Computed values

the gas-phase reaction ZrCp2Me2 + NH3 → ZrCp2Me(NH2) + CH4 was studied in ωB97M(2)//PBE0-D3(BJ) (remark: not checked against measurements), where its reaction enthalpy at 298 K equals -109.5 kJ/mol.

the elementary step Ir(cyclo[C(CH2)CHCHCHCH])(CHD)* → Ir(CHD)* + cyclo[C(CH2)CHCHCHCH]* over Ir(111) (chd: 1,3-cyclohexadiene) was studied in rev-vdW-DF2 (remark: this method puts whole depositions too far uphill), where its reaction energy (each species adsorbed separately) equals -0.61 eV.